{"compound": "gas-phase reaction Ti(iBu)(OMe)3 → TiH(OMe)3 + Me2C=CH2", "method": "ωB97M-V//PBE0-D3(BJ)", "remark": "not checked against measurements", "enthalpy of reaction at 298 K [kJ mol⁻¹]": 102.1, "ΔG (298 K, 1 bar) [kJ mol⁻¹]": 51, "ΔG (500 K, 1 bar) [kJ mol⁻¹]": 14, "ΔG (700 K, 1 bar) [kJ mol⁻¹]": -22}
{"compound": "gas-phase reaction TiH4 + NH3 → TiH3(NH2) + H2", "method": "ωB97M-V//PBE0-D3(BJ)", "remark": "not checked against measurements", "enthalpy of reaction at 298 K [kJ mol⁻¹]": -126.6, "ΔG (298 K, 1 bar) [kJ mol⁻¹]": -129, "ΔG (500 K, 1 bar) [kJ mol⁻¹]": -130, "ΔG (700 K, 1 bar) [kJ mol⁻¹]": -133}